Simulation summary

Formula & Symmetry & Functional & Remark & Alloy formation enthalpy from the P4/mmm parent compounds KNaNb₂O₆ and KNaTa₂O₆ [meV atom⁻¹] \\
\hline
KNaTaNbO₆ & Pmmm, No. 47 & Hartree-Fock & doubtful: it includes the strain energy of another functional's geometry & 0.116 \\